compound	space group	case	method	remark	result
cubic CuPtSb(110) surface	F-43m	t_film = 10.7 Å	r²SCAN	-	electronic density of states near the Fermi level (within about 0.2 eV) 0.512 states/eV per atom
D024 TiPt3	P63/mmc	-	r²SCAN+SOC	-	electronic density of states near the Fermi level (within about 0.4 eV) 0.499 states/eV per atom
triclinic In2Ga2Al3Sb7	P1	neutral Sb-on-Al antisite (site 2 of 3), 28 atoms per supercell, pure elements as reference	HSE06	doubtful: it includes the strain energy of another functional's geometry	defect formation energy 2.07 eV
TaSnS4	P21/m	sheet, 1 layer	HSE06+D3(BJ)	-	vacuum work function 5.74 eV